- ordered Ge<sub>0.5</sub>Si<sub>0.5</sub>O<sub>2</sub> (001) surface (P2<sub>1</sub>), 14.1 Å thin film: PBEsol EA 5.40 eV